Simulation summary

* two-atom system of uncharged Ne and Cd in free space, lowest electronic state identified: scalar-relativistic r2SCAN relative energy E_rel of the second-lowest vs. the lowest electronic configuration found at 1.1 Å 0.08 eV